First-principles data

* gas-phase dissociative ionization e⁻ + SiMe2 → SiMe⁺ + CH3 + 2 e⁻: B2GP-PLYP-D3(BJ)//ωB97X-D3(BJ) (remark: not checked against measurements) thermochemical threshold energy at 0 K 10.01 eV
* gas-phase dissociative ionization e⁻ + OsMe4 → OsMe3⁺ + CH3 + 2 e⁻: CCSD(T)//ωB97X-D3(BJ) (remark: not checked against measurements) thermochemical threshold energy at 0 K 10.15 eV
* electron-impact cracking of MoOS₂ gas to MoOS⁺ + S + 2e⁻: r2SCAN-D4//ωB97X-D3(BJ) (remark: not checked against measurements) thermochemical threshold energy at 0 K 12.71 eV
* electron-impact ion-pair formation from gas-phase CCl₂Br₂ giving CClBr₂⁺ and Cl⁻: r2SCAN-D4//ωB97X-D3(BJ) (remark: not checked against measurements) thermochemical threshold energy at 0 K 7.01 eV